Simulation summary

Formula	Symmetry	Functional	Remark	Result
C8H14O5	P21	HSE06	-	computed minimum direct energy gap 7.01 eV; computed SOC-corrected band gap 6.95 eV
CoIMgO₆	P312	HSE06	-	computed minimum direct energy gap 4.37 eV; computed SOC-corrected band gap 3.88 eV; computed direct band gap with SOC 4.37 eV
BiMgO₁₂P₃Ti	R3c	HSE06	-	computed minimum direct energy gap 3.08 eV; computed SOC-corrected band gap 3.06 eV; computed direct band gap with SOC 3.06 eV
Gd₃O₇Os	Amm2	r²SCAN	-	computed minimum direct energy gap 1.29 eV; computed SOC-corrected band gap 0.88 eV
BaMnSbF	P4/nmm	HSE06	-	computed minimum direct energy gap 1.55 eV; computed SOC-corrected band gap 1.45 eV
CrKSSe	R3m	r²SCAN	-	computed minimum direct energy gap 1.76 eV
CeKSe₂	R3̄m	HSE06	-	computed minimum direct energy gap 3.14 eV
B₂Cs₃O₆Y	P3̄m1	r²SCAN	-	computed minimum direct energy gap 3.34 eV
bartelkeite (PbFeGe₃O₇(OH)₂·H₂O)	-	HSE06	-	computed minimum direct energy gap 3.17 eV; computed SOC-corrected band gap 2.96 eV
MgMn₂S₄	P2/m	HSE06	-	computed minimum direct energy gap 1.47 eV
strontium manganese pyrophosphate (SrMnP₂O₇)	P2₁/c	HSE06	-	computed minimum direct energy gap 5.44 eV
C3H10N9NaO5	Pc	r2SCAN+rVV10	-	computed minimum direct energy gap 3.26 eV
Rb2CuSbCl6	Fm-3m	HSE06	-	computed minimum direct energy gap 2.85 eV; computed SOC-corrected band gap 1.59 eV; computed direct band gap with SOC 2.62 eV
AlPd₂SbZr₂	I4̄2d	HSE06	-	computed minimum direct energy gap 0.81 eV; computed SOC-corrected band gap 0.78 eV; computed direct band gap with SOC 0.78 eV
C₆H₃N₅	P2₁/c	HSE06	-	computed minimum direct energy gap 3.89 eV; computed SOC-corrected band gap 3.83 eV
C17H12ClNO	P-1	HSE06	-	computed minimum direct energy gap 3.36 eV; computed SOC-corrected band gap 3.32 eV
Bi₂Li₃PmS₆	C2/m	HSE06	4f levels left out	computed minimum direct energy gap 2.90 eV
Br₄CsOV	C2	HSE06	-	computed minimum direct energy gap 1.86 eV; computed SOC-corrected band gap 1.84 eV
Li₈Se₆U	R3̄	HSE06	-	computed minimum direct energy gap 2.84 eV
AlCr₂GaO₆	R3	HSE06	-	computed minimum direct energy gap 4.60 eV
Cl₄CsLiPb	P2₁/m	HSE06	-	computed minimum direct energy gap 5.06 eV; computed SOC-corrected band gap 4.34 eV; computed direct band gap with SOC 4.44 eV
Cl₈CoFe₂K	P1	r2SCAN+U+rVV10	-	computed minimum direct energy gap 0.78 eV
In₃Li₃O₈Pt	R3̄m	HSE06	-	computed minimum direct energy gap 3.73 eV; computed SOC-corrected band gap 3.52 eV; computed direct band gap with SOC 3.52 eV
BeIn₂S₄	I4̄2m	HSE06	-	computed minimum direct energy gap 2.75 eV; computed SOC-corrected band gap 2.74 eV
CaSnSi4O10	P4/ncc	HSE06	-	computed minimum direct energy gap 4.68 eV; computed SOC-corrected band gap 4.65 eV; computed direct band gap with SOC 4.67 eV
C₁₀H₁₈N₄O₃	Cmcm	HSE06	-	computed minimum direct energy gap 3.88 eV; computed SOC-corrected band gap 3.86 eV
MnSbSe₅Sn₂	Cmc2₁	HSE06	-	computed minimum direct energy gap 0.32 eV; computed SOC-corrected band gap 0.25 eV
Ca₂MoO₆Sc	P2₁/c	HSE06	-	computed minimum direct energy gap 1.43 eV
CrO₂₄P₆Sn₂Ti₃	R3	r2SCAN+U	-	computed minimum direct energy gap 0.44 eV; computed SOC-corrected band gap 0.44 eV
C₁₁H₁₄N₃O₅P	P1̄	HSE06	-	computed minimum direct energy gap 5.19 eV; computed SOC-corrected band gap 5.14 eV
AgF₆Ir	I4̄m2	HSE06	-	computed minimum direct energy gap 2.10 eV
H₄Li₂Pd	I4/mmm	HSE06	-	computed minimum direct energy gap 3.35 eV; computed SOC-corrected band gap 2.35 eV